DFT results

formula  symmetry  system  functional  remark  result
hydroxylated α-Al2O3(0001), with 15.3 bridging OH per nm²  -  C atom (in a molecule with no bond to the surface; bonded to H and 2 C; one of 5 alike) of intact adsorbed benzaldehyde, coverage 0.73 per nm²  r2SCAN on r2SCAN+rVV10 geometries  less sure, as electrons probably drifted into a level that the hole pulls down  Bader charge of C (with the core hole, counting its charge) -1.22 e; adsorbate's gain of Bader electrons with the core hole (which overstates the charge transfer) 0.15
quartz (SiO₂)  #154  V(O)–C(O) pair, net spin 2 μB at charge 0 and 1 μB at charge -1  DFT-HSE06  the spin is unsure; such values missed their lab check  emission width at 0 K (electron capture at charge 0) 0.70 eV; emission width at 0 K (hole capture at charge -1) 0.70 eV
Al(CH₃)₃ adsorbed on Al-terminated Al₃Ta(110) with 17.2 × 10¹⁴ atoms/cm² of predeposited Al  -  1.4 nm² cell  RPBE//rev-vdW-DF2  the same calculation in rev-vdW-DF2 missed its lab check on clean surfaces  adsorption energy (negative if bound) 0.03 eV
monoclinic HfO₂  -  Hᵢ–Si(Hf) pair, net spin 1 μB at charge 0 and 0 μB at charge -1  DFT-r2SCAN  one charge is never the lowest (negative U); one vibration describes it poorly; the host also self-traps holes; from an extrapolated curve; such barriers missed their lab check, and real ones can be far lower  classical capture barrier from the configuration-coordinate curves (hole capture at charge -1) 0.02 eV; Marcus capture barrier (hole capture at charge -1) 0.04 eV
amorphous indium gallium zinc oxide with an atomic ratio of In:Ga:Zn = 3:1:2  -  O atom (bonded to 3 In and 1 Zn; 3.64 Å from the defect) at an O vacancy (charge +2; the missing O was bonded to 1 In, 1 Ga and 1 Zn; nearest metals Zn at 1.8 Å, Ga at 2.0 Å, In at 2.6 Å, In at 3.3 Å and In at 3.4 Å)  HSE06 on r2SCAN geometries  such values missed their lab check; a learned potential made the glass; the structure isn't a minimum in HSE06  quadrupole coupling C_Q of ¹⁷O 1.92 MHz
zinc-blende SiC  -  Sc(Si), 3C polytype, charge 0, spin 1/2, about C3v symmetry, nucleus: Si with 4 C at 1.87 to 1.88 Å, 1.87 Å from the atom with the most spin, mean of 3 alike  PBEsol on HSE06 geometries  the isotropic part lacks core polarization  isotropic ²⁹Si hyperfine coupling a 14.2 MHz; axial ²⁹Si hyperfine coupling b (A∥ = a + 2b) 0.71 MHz
amorphous indium gallium zinc oxide with an atomic ratio of In:Ga:Zn = 2:1:2  -  In atom (bonded to 5 O at 2.08 to 2.57 Å), defect-free, quenched sample 6  HSE06 on r2SCAN geometries  such values missed their lab check, which had only other elements; a learned potential made the glass; the sign means little, as η is near 1  quadrupole coupling C_Q of ¹¹⁵In 262 MHz
amorphous indium gallium zinc oxide with an atomic ratio of In:Ga:Zn = 5:1:3  -  O atom (bonded to 2 In and 2 Zn; 3.65 Å from the defect) at interstitial H (charge +1; as a hydroxyl; nearest metals Zn at 2.3 Å, Zn at 2.4 Å, Zn at 2.6 Å, In at 2.8 Å and Zn at 3.0 Å)  DFT-r2SCAN  such values missed their lab check; a learned potential made the glass  quadrupole coupling C_Q of ¹⁷O 4.43 MHz; field-gradient asymmetry η 0.68
rutile GeO2  P42/mnm  Y on Ge's site, charge 0, spin 1/2, about Cs symmetry, nucleus: Ge with 6 O at 1.88 to 1.91 Å, 4.28 Å from the atom with the most spin, mean of 2 alike  DFT-HSE06  the isotropic part lacks core polarization  isotropic ⁷³Ge hyperfine coupling a 1.35 MHz; axial ⁷³Ge hyperfine coupling b (A∥ = a + 2b) -0.10 MHz
silicon nitride wet-etch step in which two HF molecules cleave the Si-N bond of the model cluster Si(NH₂)(OH)₂-NH₂ in water  -  3 further explicit waters, etchant at 1 mol/L, its parts already together, associative path  ωB97M-V/SMD//B3LYP-D4  this method missed its lab check  Gibbs energy of the third intermediate relative to the separated reactants (adduct, 25 °C) -117.4 kJ/mol; Gibbs energy of the fourth transition state relative to the separated reactants (Si-N breaks, 25 °C) -77.5 kJ/mol; Gibbs energy of the product complex relative to the separated reactants (25 °C) -123.6 kJ/mol
reaction Co(tmeda)Cl2* → Co(CH3N(CH2)CH2CH2N(CH3)CH3)Cl2* + H* on Si-terminated CoSi2(111) precovered with 8.1 H per nm²  -  1.49 nm² cell, tmeda: tetramethylethylenediamine  optB88-vdW//rev-vdW-DF2  the same calculation in rev-vdW-DF2 missed its lab check on clean surfaces' barriers; an adsorbed state may be short-lived; it may split as it lands; the layer has a lower arrangement that the search missed; the barrier may be far too high, as the path may not begin at the reactant's lowest pose  activation barrier from the adsorbed reactant 2.42 eV
AlN  -  V(Al)–Hf(Al) pair, charge 0, spin 1, about Cs symmetry, nucleus: N with 2 Al at 1.81 Å and 1 Hf at 1.95 Å, 3.31 Å from the atom with the most spin  r2SCAN on HSE06 geometries  -  quadrupole coupling eQVzz/h of ¹⁴N -1.32 MHz; net spin on the atom (in its Voronoi cell) 0.060 electrons
Al  #225  randomly placed Rh atoms on Al sites, 2.9 per 100 lattice sites  DFT-PBEsol  -  shortest distance from Rh to the nearest Rh 3.07 Å; shortest distance from Rh to the nearest Al 2.64 Å; shortest distance from Al to the nearest Al 2.64 Å
H/Ru(0001) (1 ML, fcc hollow)  -  surface Ru atom (bonded to 3 H and 9 Ru, and to B of the adsorbate; 0.1 Å above the adsorbate-free surface's top heavy atom; one of 3 alike) beside intact adsorbed BH3, coverage 0.99 per nm²  r2SCAN on r2SCAN+rVV10 geometries  a bond of the surface opens  Bader charge of Ru (ground state) 0.18 e; Bader charge of Ru (with the core hole, counting its charge) -0.13 e
an O vacancy near the interface of amorphous HfO2 on monolayer MoS2  -  5.0 Å into the amorphous HfO2 from interface 2, at a site bonded to 3 Hf, Fermi level at the VBM of monolayer MoS2, against O2 molecules  HSE06+D3(BJ)  one site in one model; not checked against measurements  formation energy (charge +1) 4.05 eV; formation energy (charge 0) 6.84 eV
Ge(111):H, one H on each top Ge atom, after substituting F for 2.4 H per nm²  -  reaction H(surface) + 1/2 F2(g) → F(surface) + 1/2 H2(g), 1.25 nm² cell  rev-vdW-DF2//r2SCAN+rVV10  r2SCAN+rVV10 missed its lab check on metals  mean reaction energy (from zero up to this coverage) -3.12 eV